Simulation summary

[r2SCAN on HSE06 geometries] α-GaN, pair made of a boron-for-gallium substitution and a calcium-for-gallium substitution, charge 0, spin 1/2, about Cs symmetry, nucleus: Ga with 4 N at 1.93 to 1.96 Å, 1.96 Å from the atom with the most spin: CQ(⁶⁹Ga) = 11.3 MHz, atomic spin population (Voronoi partitioning) = -0.005 electrons